crystal  space group  theory  bulk modulus [GPa]
In₂Te₅  I4/m, No. 87  DFT (PBEsol)  20
VZn₃  Pm3̄m, No. 221  DFT (PBEsol)  138
NaLuRuH₆  F4̄3m, No. 216  DFT (PBEsol)  76
Cu2Au3Sn  C2/m  PET-OMAD-S (machine-learned potential)  114
LiInSSe  I212121  DFT (r2SCAN)  37
MgSnPAs  Cc  SevenNet-0 (machine-learned potential)  49
Ta₃Sn₂PbSe₆  P6̄2m, No. 189  PET-MAD-S 1.6 (machine-learned potential)  56
TaIr2Cu  I4/mmm  DFT (PBEsol)  291